Simulation summary

Experimentally, bulk CdSe (P63mc) has a band gap of 1.7 eV (bulk). At the HISS level, the (100) face of cadmium selenide [P42/mnm, #136] (11.1 Å film) shows a calculated minimum direct energy gap of 2.407 eV. According to HISS, In2PSb [I-42d, #122] has a calculated minimum direct energy gap of 1.027 eV and a directionally averaged hole effective mass (harmonic mean) of 0.142 m_0. At the TM level, the (010) face of La2MgO6Zr [P21/c, #14] (5.8 Å film) shows a calculated minimum direct energy gap of 3.073 eV. At the r²SCAN level, the (100) face of AsCu2GaSe4 [I-42m, #121] (5.7 Å film) shows a calculated minimum direct energy gap of 0.293 eV. At the HISS+SOC level, the (110) face of Cs2STe2Zn2 [C2/m, #12] (4.1 Å film) shows a calculated minimum direct energy gap of 3.543 eV. When bulk NaCl (Fm-3m) is measured, the band gap is 8.97 eV. According to HSE06@PBE, the (001) face of sodium chloride (11.2 Å film) has a calculated minimum direct energy gap of 6.381 eV. According to N12-SX, KScSe2 [P-3m1] has a calculated minimum direct energy gap of 2.816 eV. According to SG4, SnHg3S4 [I-42m] has a calculated minimum direct energy gap of 1.218 eV. At the HISS+SOC level, AgNbRb2S4 [Fddd, #70] shows a calculated minimum direct energy gap of 3.580 eV. At the r²SCAN+D3(BJ) level, a sheet of MoS6SnW [Cm, #8] (2 layers) shows a calculated minimum direct energy gap of 0.589 eV. According to HSE, the (11-20) face of Cd3Mg2S4Te [R3m, #160] (8.3 Å film) has a calculated minimum direct energy gap of 2.519 eV. According to DFT-LDA, lead cyanamide [Pnma, #62] has a calculated minimum direct energy gap of 1.918 eV.